Simulation summary

According to mBEEF, Y6PbGeC2 (space group Fm-3m) has a ΔEf of -0.7 eV per atom.
At the PBEsol level, monoclinic gallium orthotantalate (space group C2/m) shows a ΔEf of -2.5 eV per atom.
According to PET-OMat-S (machine-learned potential), monoclinic CaMgLa4Se6 (space group P2/m) has a ΔEf of -1.8 eV per atom.
According to r2SCAN+rVV10, tetragonal FeCoRu2Ga4 (space group I4mm) (remark: doubtful: it includes the strain energy of another functional's geometry) has a ΔEf of -0.2 eV per atom.
According to TM, Sn2SiGe2 (space group Cm) (remark: doubtful: it includes the strain energy of another functional's geometry) has a ΔEf of 0.1 eV per atom.
According to PET-OMAD-S+D3(BJ) (machine-learned potential), monoclinic Rb2PbCd2Se4 (space group C2/m) has a ΔEf of -0.8 eV per atom.
At the SevenNet-l3i5+D3(BJ) (machine-learned potential) level, monoclinic Li2GeSO2 (space group Cc) (remark: doubtful: it includes the strain energy of another functional's geometry) shows a ΔEf of -1.6 eV per atom.
At the PBEsol level, Pd7SnGe2 (space group I4/mmm) shows a ΔEf of -0.5 eV per atom.
At the r2SCAN level, MoNiP (space group Pnma) shows a ΔEf of -0.5 eV per atom.
According to MACE-MPA-0 (machine-learned potential), tetragonal MgNi2P2 (space group I4/mmm) has a ΔEf of -0.5 eV per atom.
At the LDA level, K2NaGa3Te6 (space group C2/m) (remark: doubtful: it includes the strain energy of another functional's geometry) shows a ΔEf of -0.5 eV per atom.
According to PBEsol, InGa3Al2N6 (space group R3) has a ΔEf of -0.8 eV per atom.
At the HSE06 level, Hf8Sn (space group I4/mmm) (remark: doubtful: it includes the strain energy of another functional's geometry) shows a ΔEf of -0.1 eV per atom.
According to MS2, monoclinic Ti7C2N5 (space group C2/m) (remark: doubtful: it includes the strain energy of another functional's geometry) has a ΔEf of -1.6 eV per atom.
According to PBEsol, tetragonal La4Pd3PtGe4N4 (space group I-42m) has a ΔEf of -1.0 eV per atom.
According to RPA@r2SCAN, Ni6InGaN (space group F-43m) has a ΔEf of -0.1 eV per atom.
At the rev-vdW-DF2 level, rhombohedral CrSb3S8 (space group R-3m) (remark: doubtful: it includes the strain energy of another functional's geometry) shows a ΔEf of -0.4 eV per atom.
At the HSE06 level, tetragonal Rb2Al3 (space group I4/mmm) shows a ΔEf of 0.0 eV per atom.
According to LDA, Co3Ni5 (space group Cmmm) (remark: doubtful: it includes the strain energy of another functional's geometry) has a ΔEf of 0.0 eV per atom.
At the AM05 level, MgHg4Se5 (space group I-4m2) (remark: doubtful: it includes the strain energy of another functional's geometry) shows a ΔEf of -0.5 eV per atom.
According to optPBE-vdW, Hf5S5Se3Te2 (space group Cm) (remark: doubtful: it includes the strain energy of another functional's geometry) has a ΔEf of -1.4 eV per atom.
At the HSE06 level, Hf5Al (space group P-62m) (remark: doubtful: it includes the strain energy of another functional's geometry) shows a ΔEf of -0.1 eV per atom.
According to rVV10, monoclinic TiSn3S2Se6 (space group Cm) has a ΔEf of -0.5 eV per atom.
At the AM05 level, monoclinic Mg3Zn5O8 (space group Pm) shows a ΔEf of -2.0 eV per atom.